ωB97M-V//ωB97X-D3(BJ) gives gaseous V(O)H (name: hydridooxovanadium) a V 3d component of the MO emptied upon vertical ionization of 78 %, a V 4s component of the MO emptied upon vertical ionization of 12 %, a H 1s component of the MO emptied upon vertical ionization of 7 % and an rms radius of the orbital vacated by ionization without geometry relaxation of 1.2 Å.